Computed values

With r²SCAN-D4/SMD//B3LYP-D4, we obtain for In-P bond oxidation in an aqueous medium with H₂O₂ as the oxidizing agent (InP represented by an In(OH)₂(H₂O)-PH₂ cluster) (1 further explicit water, etchant at 1 mol/L, multistep oxidation) (remark: this method missed its lab check; includes the metal's uptake of water; the metal may hold too few waters) a ΔG_RC relative to isolated reactants (T = 25 °C) of -12.5 kJ/mol, a Gibbs energy of the first transition state relative to the separated reactants (P-O forms, O-O breaks and H transfer, 25 °C) of 61.2 kJ/mol, a ΔG(INT1) relative to the separated reactants, bond intact and no new ligand but water on the metal after oxidant cleavage, 25 °C of -322.1 kJ/mol, a Gibbs free energy change ΔG on going from the separated reactants to the second TS (In–O bond formation) at 25 °C of -313.6 kJ/mol, a Gibbs energy of the second intermediate relative to the separated reactants (with the bond whole and a new group other than water on the metal after the oxidant has split, 25 °C) of -323.4 kJ/mol and a Gibbs energy of the third intermediate relative to the separated reactants (with the bond whole and a new group other than water on the metal after the oxidant has split, 25 °C) of -298.5 kJ/mol.

With PBE0-D3(BJ)/SMD//B3LYP-D4, we obtain for the aqueous cleavage of the Al-N bond of Al(OH)2(H2O)-NH2 (a cluster model of AlN) by water (3 further explicit waters, in pure water, hydrolysis) (remark: this method missed its lab check; includes the metal's uptake of water; the metal may hold too few waters) a ΔG_RC relative to isolated reactants (T = 25 °C) of 7.5 kJ/mol, a transition-state Gibbs energy with respect to the separated reactants (Al–N scission, 25 °C) of 31.9 kJ/mol and a G_rel of the product complex (25 °C, reference: infinitely separated reactants) of -14.2 kJ/mol.

With r²SCAN-D4/SMD//B3LYP-D4, we obtain for NH₃-assisted hydrolysis of the Si–N bond in the silicon nitride cluster model Si(NHSiH₃)₂(NH₂)-NH₂ in aqueous solution (3 further explicit waters, etchant at 1 mol/L, associative path) (remark: this method missed its lab check) a ΔG_RC relative to isolated reactants (T = 25 °C) of 17.3 kJ/mol, a G_rel of the Si–O bond-forming, H-transfer transition state TS1 (25 °C, zero at separated reactants) of 54.4 kJ/mol, a free energy of intermediate 1 (adduct) at 25 °C with respect to the separated reactants of 53.4 kJ/mol, a G_rel of intermediate 2 (adduct, 25 °C, reference: reactants at infinite separation) of 1.1 kJ/mol and a G_rel of the product complex (25 °C, reference: infinitely separated reactants) of -39.4 kJ/mol.

With ωB97M-V/C-PCM//B3LYP-D4, we obtain for aqueous H₂O₂/F⁻ oxidation of the edge Si(OH)₂-Si bond on an H-terminated Si10 cage representing Si(100) (3 further explicit waters, etchant at 1 mol/L, its parts already together, multistep oxidation) (remark: this method missed its lab check) a ΔG_RC relative to isolated reactants (T = 25 °C) of 0.8 kJ/mol, a free energy of the Si–F bond-forming transition state TS1 relative to the isolated reactants at 25 °C of 34.4 kJ/mol, a free energy of intermediate 1 (adduct) at 25 °C with respect to the separated reactants of 12.6 kJ/mol, a Gibbs free energy of TS2 (Si–Si bond cleavage) relative to the separated reactants at 25 °C of 15.3 kJ/mol, a ΔG(separated reactants → Int2) at 25 °C, with the bond cleaved and a new substituent on the central atom of -1.1 kJ/mol and a Gibbs energy of the third transition state relative to the separated reactants (Si-O forms, O-O breaks and 2 H transfers, 25 °C) of 57.1 kJ/mol.

With r²SCAN-D4/SMD//B3LYP-D4, we obtain for aqueous-phase Si–N bond scission by F⁻/NH₄⁺ in the SiN_x model cluster Si(NH₂)(OH)₂-N(SiH₃)₂ (3 further explicit waters, etchant at 1 mol/L, its parts already together, associative path) (remark: this method missed its lab check) a ΔG_RC relative to isolated reactants (T = 25 °C) of 9.2 kJ/mol, a G_rel of the Si–F bond-forming, H-transfer transition state TS1 (25 °C, zero at separated reactants) of 40.4 kJ/mol, a free energy of intermediate 1 (adduct) at 25 °C with respect to the separated reactants of -3.9 kJ/mol, a relative Gibbs energy of TS2 (Si-O formation and H transfer, 25 °C, separated reactants = 0) of 39.9 kJ/mol, a G_rel of intermediate 2 (adduct, 25 °C, reference: reactants at infinite separation) of 10.1 kJ/mol and a Gibbs energy ΔG of transition state 3 (hydrogen transfer step) with respect to infinitely separated reactants at 25 °C of 23.1 kJ/mol.

With PBE0-D3(BJ)/SMD//B3LYP-D4, we obtain for Ge(GeH₃)(SiH₃)₂-H + H2O (aqueous Ge-H cleavage, SiGe cluster model) (3 further explicit waters, in pure water, direct path with no adduct) (remark: this method missed its lab check) a ΔG_RC relative to isolated reactants (T = 25 °C) of 20.0 kJ/mol, a Gibbs energy of activation Δ‡G from separated reactants (germanium–oxygen bond formation, germanium–hydrogen bond cleavage and hydrogen transfer, T = 25 °C) of 184.1 kJ/mol and a G_rel of the product complex (25 °C, reference: infinitely separated reactants) of 32.9 kJ/mol.

With PBE0-D3(BJ)/SMD//B3LYP-D4, we obtain for the aqueous oxidation of the Si-Si bond of SiF-Si at a corner of a ten-atom cage cut from silicon and capped with H, as on a (111) face (a cluster model of silicon) by ClO⁻ (3 further explicit waters, etchant at 1 mol/L, multistep oxidation) (remark: this method missed its lab check) a ΔG_RC relative to isolated reactants (T = 25 °C) of 43.5 kJ/mol, a free energy ΔG of the reaction intermediate referenced to infinitely separated reactants (adduct, 25 °C) of 27.7 kJ/mol, a Gibbs energy of the second transition state relative to the separated reactants (Si-O forms, Si-Si breaks and O-Cl breaks, 25 °C) of 28.8 kJ/mol and a G_rel of the product complex (25 °C, reference: infinitely separated reactants) of -422.0 kJ/mol.

With ωB97M-V/SMD//B3LYP-D4, we obtain for Ti–N bond cleavage in Ti(OH)₃-NHTi(OH)₃ (a cluster model of the oxidized titanium nitride surface) by F⁻ in aqueous solution (3 further explicit waters, etchant at 1 mol/L, a path on which the metal first binds the new group) (remark: this method missed its lab check; includes the metal's uptake of water; the metal may hold too few waters; forms with a further bridge, which can be much lower, were left out) a ΔG_RC relative to isolated reactants (T = 25 °C) of -21.5 kJ/mol, a Gibbs free energy of the intermediate (bond intact, new non-water ligand on the metal) relative to the separated reactants at 25 °C of -46.9 kJ/mol and a G_rel of the product complex (25 °C, reference: infinitely separated reactants) of -98.0 kJ/mol.

Calculations on the aqueous cleavage of the Ti-O bond of TiF3-OSi(OH)3 (a cluster model of a silicate of Ti) by acid hydrolysis with H3O⁺ (3 further explicit waters, etchant at 1 mol/L, hydrolysis) with PBE0-D3(BJ)/SMD//B3LYP-D4 (remark: this method missed its lab check; includes the metal's uptake of water; the metal may hold too few waters; forms with a further bridge, which can be much lower, were left out) yield a ΔG_RC relative to isolated reactants (T = 25 °C) of -2.7 kJ/mol, a transition-state Gibbs energy with respect to the separated reactants (Ti–O scission, 25 °C) of 45.4 kJ/mol and a G_rel of the product complex (25 °C, reference: infinitely separated reactants) of 2.0 kJ/mol.

With ωB97M-V/SMD//B3LYP-D4, we obtain for the aqueous cleavage of the Si-O bond of SiF3-OSi(OH)3 (a cluster model of SiO2) by acid hydrolysis with H3O⁺ (4 further explicit waters, etchant at 1 mol/L, associative path) (remark: this method missed its lab check; probably too high, as the hydronium must stay beside the bond) a ΔG_RC relative to isolated reactants (T = 25 °C) of 23.7 kJ/mol, a free energy of the Si–O bond-forming transition state TS1 relative to the isolated reactants at 25 °C of 38.8 kJ/mol, a free energy of intermediate 1 (adduct) at 25 °C with respect to the separated reactants of 28.7 kJ/mol, a G_rel of intermediate 2 (adduct, 25 °C, reference: reactants at infinite separation) of 36.2 kJ/mol, a Gibbs energy ΔG of transition state 3 (hydrogen transfer step) with respect to infinitely separated reactants at 25 °C of 50.9 kJ/mol and a free energy of adduct intermediate IM3 with respect to the isolated reactants at 25 °C of 46.0 kJ/mol.

Calculations on the aqueous cleavage of the Si-O bond of Si(OSi(OH)3)F2-OSi(OH)3 (a cluster model of SiO2) by HF2⁻ (3 further explicit waters, etchant at 1 mol/L, associative path) with ωB97M-V/SMD//B3LYP-D4 (remark: this method missed its lab check) yield a ΔG_RC relative to isolated reactants (T = 25 °C) of -9.0 kJ/mol, a free energy of the Si–F bond-forming transition state TS1 relative to the isolated reactants at 25 °C of 18.2 kJ/mol, a free energy of intermediate 1 (adduct) at 25 °C with respect to the separated reactants of -11.3 kJ/mol, a relative Gibbs energy of TS2 (Si-F formation and H transfer, 25 °C, separated reactants = 0) of 7.3 kJ/mol, a G_rel of intermediate 2 (adduct, 25 °C, reference: reactants at infinite separation) of -12.4 kJ/mol and a free energy of adduct intermediate IM3 with respect to the isolated reactants at 25 °C of -23.1 kJ/mol.

Calculations on the aqueous oxidation of the Si-H bond of SiH2(SiH3)-H (a cluster model of silicon) by H2O2 with NH3 (3 further explicit waters, etchant at 1 mol/L, its parts already together, multistep oxidation) with r²SCAN-D4/SMD//B3LYP-D4 (remark: this method missed its lab check) yield a ΔG_RC relative to isolated reactants (T = 25 °C) of 28.5 kJ/mol, a free energy of the Si–O bond-forming transition state TS1 relative to the isolated reactants at 25 °C of 57.6 kJ/mol, a free energy ΔG of the reaction intermediate referenced to infinitely separated reactants (adduct, 25 °C) of 51.7 kJ/mol, a ΔG(isolated reactants → TS2) at 25 °C (H-O forms while Si-H and O-O break in TS2) of 66.8 kJ/mol and a G_rel of the product complex (25 °C, reference: infinitely separated reactants) of -392.1 kJ/mol.

With r²SCAN-D4/SMD//B3LYP-D4, we obtain for the aqueous cleavage of the Si-O bond of Si(OH)₂-O in the ring Si(OH)₂O(SiH₂O)₄ (a cluster model of SiO₂) by H₂F₃⁻ (3 further explicit waters, etchant at 1 mol/L, associative path) (remark: this method missed its lab check) a ΔG_RC relative to isolated reactants (T = 25 °C) of -3.3 kJ/mol, a G_rel of the Si–F bond-forming, H-transfer transition state TS1 (25 °C, zero at separated reactants) of 29.8 kJ/mol, a free energy ΔG of the reaction intermediate referenced to infinitely separated reactants (adduct, 25 °C) of 14.5 kJ/mol, a ΔG_TS2 (Si-O breaking + 2 H transfers, T = 25 °C, relative to the free reactants) of 26.9 kJ/mol and a G_rel of the product complex (25 °C, reference: infinitely separated reactants) of -10.7 kJ/mol.

With PBE0-D3(BJ)/SMD//B3LYP-D4, we obtain for the breaking of the Ge-Si bond in a cluster model of SiGe, Ge(SiH₃)₃-SiH₃, by HF with H₃O⁺ participation in the aqueous phase (3 further explicit waters, etchant at 1 mol/L, its parts already together, direct path with no adduct) (remark: this method missed its lab check) a ΔG_RC relative to isolated reactants (T = 25 °C) of 32.0 kJ/mol, a free energy of activation for Ge–F bond formation with Ge–Si bond cleavage and 3 hydrogen transfers at 25 °C, measured from the isolated reactants of 201.2 kJ/mol and a G_rel of the product complex (25 °C, reference: infinitely separated reactants) of 53.7 kJ/mol.

Calculations on aqueous H₃O⁺ attack on the Si-O bond of the Si(CH₂CH₂CF₃)(CH₃)₂-OSiH₃ cluster (silylated oxide or low-k film model) by acid hydrolysis (3 further explicit waters, etchant at 1 mol/L, associative path) with LC-ωPBE-D3(BJ)/SMD//B3LYP-D4 (remark: this method missed its lab check; probably too high, as the hydronium must stay beside the bond) yield a ΔG_RC relative to isolated reactants (T = 25 °C) of 40.7 kJ/mol, a G_rel of the Si–O bond-forming, H-transfer transition state TS1 (25 °C, zero at separated reactants) of 101.1 kJ/mol, a free energy ΔG of the reaction intermediate referenced to infinitely separated reactants (adduct, 25 °C) of 100.0 kJ/mol and a G_rel of the product complex (25 °C, reference: infinitely separated reactants) of 54.0 kJ/mol.

Calculations on the aqueous cleavage of the Si-N bond of Si(NH2)2(OH)-N(SiH3)2 (a cluster model of silicon nitride) by HF2⁻ with NH4⁺ (3 further explicit waters, etchant at 1 mol/L, its parts already together, associative path) with LC-ωPBE-D3(BJ)/SMD//B3LYP-D4 (remark: this method missed its lab check) yield a ΔG_RC relative to isolated reactants (T = 25 °C) of 1.3 kJ/mol, a free energy of the Si–F bond-forming transition state TS1 relative to the isolated reactants at 25 °C of 30.2 kJ/mol, a free energy of intermediate 1 (adduct) at 25 °C with respect to the separated reactants of -21.8 kJ/mol, a Gibbs free energy of TS2 (2 H transfers) relative to the separated reactants at 25 °C of 20.7 kJ/mol, a G_rel of intermediate 2 (adduct, 25 °C, reference: reactants at infinite separation) of -23.8 kJ/mol and a G(TS3, Si-F forming) − G(separated reactants) at 25 °C of 18.0 kJ/mol.

Calculations on the aqueous cleavage of the Si-C bond of Si(OH)2-CH2 in the ring Si(OH)2CH2(SiH2CH2) (a cluster model of SiC or SiCO) by HF2⁻ (3 further explicit waters, etchant at 1 mol/L, associative path) with ωB97M-V/SMD//B3LYP-D4 (remark: this method missed its lab check) yield a ΔG_RC relative to isolated reactants (T = 25 °C) of 16.3 kJ/mol, a free energy of the Si–F bond-forming transition state TS1 relative to the isolated reactants at 25 °C of 57.0 kJ/mol, a free energy ΔG of the reaction intermediate referenced to infinitely separated reactants (adduct, 25 °C) of 51.6 kJ/mol, a G_rel of TS2 (Si–C scission + 2 H transfers, 25 °C, zero at isolated reactants) of 75.8 kJ/mol and a G_rel of the product complex (25 °C, reference: infinitely separated reactants) of -159.3 kJ/mol.

Calculations on Si-Ge bond breaking by HF(aq) in SiGe modeled as a Si(OH)₃-Ge(GeH₃)₃ cluster (3 further explicit waters, etchant at 1 mol/L, associative path) with LC-ωPBE-D3(BJ)/SMD//B3LYP-D4 (remark: this method missed its lab check) yield a ΔG_RC relative to isolated reactants (T = 25 °C) of 12.9 kJ/mol, a Gibbs energy change at 25 °C on going from the separated reactants to transition state 1 (Si-F formation accompanied by 2 H transfers) of 51.1 kJ/mol, a free energy of intermediate 1 (adduct) at 25 °C with respect to the separated reactants of 47.4 kJ/mol, a G_rel(TS2) at 25 °C (Si–Ge bond rupture, isolated reactants = 0) of 64.7 kJ/mol, a ΔG(separated reactants → Int2) at 25 °C, with the bond cleaved and a new substituent on the central atom of 48.6 kJ/mol and a Gibbs energy ΔG of transition state 3 (hydrogen transfer step) with respect to infinitely separated reactants at 25 °C of 42.8 kJ/mol.

Calculations on the aqueous oxidation of the Si-H bond of Si(OH)-H on an edge of a ten-atom cage cut from silicon and capped with H, as on a (100) face (a cluster model of silicon) by ClO⁻ (3 further explicit waters, etchant at 1 mol/L, multistep oxidation) with ωB97M-V/C-PCM//B3LYP-D4 (remark: this method missed its lab check) yield a ΔG_RC relative to isolated reactants (T = 25 °C) of 17.9 kJ/mol, a free energy of the Si–O bond-forming transition state TS1 relative to the isolated reactants at 25 °C of 27.6 kJ/mol, a free energy ΔG of the reaction intermediate referenced to infinitely separated reactants (adduct, 25 °C) of 16.9 kJ/mol, a Gibbs energy of the second transition state relative to the separated reactants, H–O forms, Si–H breaks and O–Cl breaks, 25 °C of 66.5 kJ/mol and a G_rel of the product complex (25 °C, reference: infinitely separated reactants) of -411.2 kJ/mol.

Calculations on oxidation of the Ge-Ge bond of cluster-model germanium, GeH(GeH₃)₂-GeH₃, by H₂O₂ with added HCl in water (3 further explicit waters, etchant at 1 mol/L, its parts already together, one-step oxidation) with ωB97M-V/SMD//B3LYP-D4 (remark: this method missed its lab check) yield a ΔG_RC relative to isolated reactants (T = 25 °C) of 29.3 kJ/mol and a G_rel of the product complex (25 °C, reference: infinitely separated reactants) of -337.1 kJ/mol.

Calculations on hafnium–oxygen bond rupture by H₂O₂ in water, with the oxygen–oxygen bond preserved, for the Hf(OSiH₃)₂(OH)–OSiH₃ cluster representing hafnium silicate (3 further explicit waters, etchant at 1 mol/L, a path on which the metal first binds the new group) with ωB97M-V/C-PCM//B3LYP-D4 (remark: this method missed its lab check; includes the metal's uptake of water; the metal may hold too few waters; forms with a further bridge, which can be much lower, were left out) yield a ΔG_RC relative to isolated reactants (T = 25 °C) of -66.3 kJ/mol, a G_rel of the Hf–O bond-forming, H-transfer transition state TS1 (25 °C, zero at separated reactants) of -16.9 kJ/mol, a G(first intermediate) − G(separated reactants) at 25 °C (intermediate with the bond intact and a new non-water group on the metal) of -63.4 kJ/mol, a Gibbs free energy of TS2 (2 H transfers) relative to the separated reactants at 25 °C of -26.6 kJ/mol, a Gibbs free energy of the second intermediate (bond intact, new non-water ligand on the metal) relative to the separated reactants at 25 °C of -27.5 kJ/mol and a G(TS3, Hf-O breaking) − ΣG(isolated reactants) at 25 °C of 2.0 kJ/mol.

With PBE0-D3(BJ)/SMD//B3LYP-D4, we obtain for acid hydrolysis of the Mo–O bond in the MoO₃ cluster model MoO₂(OH)-OMoO₂OH by aqueous H₃O⁺ (2 further explicit waters, etchant at 1 mol/L, hydrolysis) (remark: this method missed its lab check; includes the metal's uptake of water; the metal may hold too few waters; forms with a further bridge, which can be much lower, were left out) a ΔG_RC relative to isolated reactants (T = 25 °C) of 27.2 kJ/mol, a ΔG(TS) relative to separated reactants (Mo–O bond breaking, H transfer, 25 °C) of 63.6 kJ/mol and a G_rel of the product complex (25 °C, reference: infinitely separated reactants) of 50.9 kJ/mol.

With PBE0-D3(BJ)/SMD//B3LYP-D4, we obtain for the aqueous oxidation of the Ge-Ge bond of Ge(OGeH3)(GeH3)2-GeH3 (a cluster model of germanium under its native oxide) by peracetic acid (3 further explicit waters, etchant at 1 mol/L, multistep oxidation) (remark: this method missed its lab check) a ΔG_RC relative to isolated reactants (T = 25 °C) of 16.3 kJ/mol, a free energy of the Ge–O bond-forming transition state TS1 relative to the isolated reactants at 25 °C of 86.3 kJ/mol, a free energy ΔG of the reaction intermediate referenced to infinitely separated reactants (adduct, 25 °C) of 31.5 kJ/mol, a Gibbs free energy of TS2 (Ge–O formation, Ge–Ge and O–O cleavage, H transfer) relative to the separated reactants at 25 °C of 93.1 kJ/mol and a G_rel of the product complex (25 °C, reference: infinitely separated reactants) of -342.2 kJ/mol.

Calculations on the aqueous cleavage of the Nb-N bond of NbO(OH)2-NHNbO(OH)2 (a cluster model of the oxidised surface of a nitride of Nb) by F⁻ (3 further explicit waters, etchant at 1 mol/L, a path on which the metal first binds the new group) with PBE0-D3(BJ)/SMD//B3LYP-D4 (remark: this method missed its lab check; includes the metal's uptake of water; the metal may hold too few waters; forms with a further bridge, which can be much lower, were left out) yield a ΔG_RC relative to isolated reactants (T = 25 °C) of -58.3 kJ/mol and a G_rel(TS2) at 25 °C (Nb–N bond rupture, isolated reactants = 0) of -48.7 kJ/mol.